Computed values

Co (space group P63/mmc), unsupported 1.1-nm-thick nanosheet with (11-20) faces, made, 9-layer slab at 300 K, current in the [0001] direction by PBEsol (remark: not checked against measurements; a lower magnetic state may have been missed) => ballistic conductance per unit width 14.9 G₀/nm, Sharvin conductance per unit area 1.05 ×10¹⁵ S/m², ratio of ballistic conductance per cross-sectional area to that of the bulk 0.754, ratio of electrical conductivity to that of the bulk for a common constant relaxation time 0.762, ratio of majority-spin to total ballistic conductance 43 %